Simulation summary

When Ir3Mn (space group Pm-3m) is calculated with MACE-MPA-0 (machine-learned potential), the volume is 14.1 Å³ per atom.